Compound & Symmetry & System & Theory & Remark & Result \\
\hline
B4Fe4SiZn & Cmmm & ferromagnetic (001) sheets with alternating magnetization & DFT-PBEsol & - & magnetic moment 0.00 μ_B/atom \\
orthorhombic PdMnS$_{2}$ & Pmm2 & - & PET-OMat-S (machine-learned potential) & not the ground state & lowest q = 0 optical phonon frequency ν$_{opt}$ (minus sign if imaginary) 42.32 cm⁻¹ \\